According to HSE06, a Ga_Zr-N_O pair in monoclinic ZrO2 (charge +1, spin 1/2, on the O site with 3 Zr at a mean 2.09 Å, about C1 symmetry, nucleus: N with 1 O at 1.38 Å, 1 Ga at 1.93 Å and 2 Zr at 2.23 to 2.95 Å, part of the defect and with the most spin) (remark: this charge is never the stable one) has a principal component of A(¹⁴N) with the smallest absolute value of -5.09 MHz, a ¹⁴N principal hyperfine coupling constant (middle by magnitude) of -8.05 MHz, a largest-magnitude principal value of the ¹⁴N hyperfine tensor of 117 MHz and a core polarisation term of the ¹⁴N isotropic HFCC of -41.4 MHz.

According to HSE06, B on Al's site next to a vacancy of N in wurtzite AlN (space group P63mc) (charge 0, spin 1/2, about Cs symmetry, nucleus: N with 1 B at 1.62 Å and 3 Al at 1.91 to 1.94 Å, 1.62 Å from the atom with the most spin, mean of 2 alike) has a principal component of A(¹⁴N) with the smallest absolute value of 7.48 MHz, a ¹⁴N principal hyperfine coupling constant (middle by magnitude) of 7.60 MHz, a largest-magnitude principal value of the ¹⁴N hyperfine tensor of 12.6 MHz and a core polarisation term of the ¹⁴N isotropic HFCC of -0.84 MHz.

At the HSE06 level, a B_Ga-Be_i pair in GaN (charge +1, spin 1/2, about Cs symmetry, nucleus: N with 1 B at 1.64 Å, 1 Be at 1.80 Å and 3 Ga at 2.04 to 2.11 Å, 1.64 Å from the atom with the most spin, mean of 2 alike) (remark: this charge is never the stable one) shows a principal component of A(¹⁴N) with the smallest absolute value of 13.3 MHz, a ¹⁴N principal hyperfine coupling constant (middle by magnitude) of 13.6 MHz, a largest-magnitude principal value of the ¹⁴N hyperfine tensor of 22.2 MHz and a core polarisation term of the ¹⁴N isotropic HFCC of -1.92 MHz.

At the HSE06 level, Mg on B's site next to N on B's site in h-BN (space group P63/mmc) (at the measured lattice, charge 0, spin 1/2, about C1 symmetry, nucleus: N with 1 N at 1.39 Å and 2 B at 1.45 to 1.47 Å, 1.39 Å from the atom with the most spin) shows a principal component of A(¹⁴N) with the smallest absolute value of -1.48 MHz, a ¹⁴N principal hyperfine coupling constant (middle by magnitude) of -1.77 MHz, a largest-magnitude principal value of the ¹⁴N hyperfine tensor of 10.6 MHz and a core polarisation term of the ¹⁴N isotropic HFCC of -3.07 MHz.

At the HSE06 level, Ca on Hf's site next to N on O's site in monoclinic HfO2 (space group P21/c) (charge +2, spin 1/2, on the O site with 3 Hf at a mean 2.08 Å, about C1 symmetry, nucleus: N with 2 O at 1.35 to 1.36 Å, 2 Hf at 2.38 to 2.60 Å and 1 Ca at 2.49 Å, part of the defect and with the most spin) shows a principal component of A(¹⁴N) with the smallest absolute value of 0.59 MHz, a ¹⁴N principal hyperfine coupling constant (middle by magnitude) of 2.64 MHz, a largest-magnitude principal value of the ¹⁴N hyperfine tensor of 118 MHz and a core polarisation term of the ¹⁴N isotropic HFCC of -37.9 MHz.

According to HSE06, a N_O-N_O pair in zircon (ZrSiO4) (charge -1, spin 1/2, about C1 symmetry, nucleus: N with 1 Si at 1.66 Å and 2 Zr at 2.04 to 2.19 Å, part of the defect, 2.76 Å from the atom with the most spin) (remark: this charge is never the stable one) has a principal component of A(¹⁴N) with the smallest absolute value of 3.73 MHz, a ¹⁴N principal hyperfine coupling constant (middle by magnitude) of 4.16 MHz, a largest-magnitude principal value of the ¹⁴N hyperfine tensor of 23.9 MHz and a core polarisation term of the ¹⁴N isotropic HFCC of -6.57 MHz.

According to HSE06, an Al_Si-N_O pair in sinoite (Si2N2O) (charge 0, spin 1, about C1 symmetry, nucleus: N with 1 Si at 1.75 Å and 1 Al at 1.88 Å, part of the defect and with the most spin) has a principal component of A(¹⁴N) with the smallest absolute value of -21.5 MHz, a ¹⁴N principal hyperfine coupling constant (middle by magnitude) of 39.6 MHz, a largest-magnitude principal value of the ¹⁴N hyperfine tensor of 40.8 MHz and a core polarisation term of the ¹⁴N isotropic HFCC of -40.4 MHz.